Q: What does r2SCAN on r2SCAN+rVV10 geometries give for a self-standing TiO2(210) film of 5 cationic layers derived from the bulk brookite structure (pristine surface, indexed using lattice parameters 9.2, 5.4 and 5.1 Å) (remark: not checked against measurements; these methods wrongly put other TiO2 phases below rutile)?
A: The formation energy from the bulk rutile polymorph (P42/mnm) is 180.4 meV per cation and the excess energy of the underlying bulk polymorph over bulk rutile (P42/mnm) is -28.7 meV per cation.